Computed values

With r²SCAN+rVV10, we obtain for Ce-alloyed polar Pca2₁ Hf₀.₅Zr₀.₅O₂ with Ce on 6.25% of cation sites (ε_xx = ε_yy = +2% referred to the polar phase's (001) plane, this phase's own lowest-energy orientation, one SQS realization, Hf₁₅Zr₁₅Ce₂O₆₄) a Ce effective coordination number of 6.6, a mean bond distance of Ce to its bonded neighbours of 2.276 Å, a Hf effective coordination number of 6.6, a mean bond distance of Hf to its bonded neighbours of 2.142 Å, a Zr effective coordination number of 6.6 and a mean bond distance of Zr to its bonded neighbours of 2.155 Å.